- thermal ALD of TaN on N-terminated ε-TaN(10-11) from Ta(CH3)3Cl2, then H2, then NH3, doses: 10 Pa for 2 s then 100 Pa for 10 s then 100 Pa for 10 s, with 5 s purges: a mean-field microkinetic model on rev-vdW-DF2 (worse than guessing on published processes) (remark: this model missed its lab check; the model lacks some of a nitride's states, so a lack of growth may be false; growth from the precursor alone may be false; the model has no sink for the precursor's carbon, so any that stays limits growth; by-products leave only because the model's crowding weakens their binding; self-limited growth, off the film's composition; the amount may depend on the film's assumed reach) net areal density of N atoms added per cycle at 300 °C 1.9 atoms/nm², net areal density of Ta atoms added per cycle at 300 °C 1.2 atoms/nm²